{"compound": "orthorhombic LaPd5Si3", "space_group": "Cmcm, #63", "system": "hydrogen interstitial defect (H_i)", "method": "r²SCAN", "Eb of one added H atom [eV]": -0.28, "partial atomic volume of a single added H atom [Å^3]": 3.1, "change in total magnetization of the cell upon insertion of one H atom [μB]": 0.00}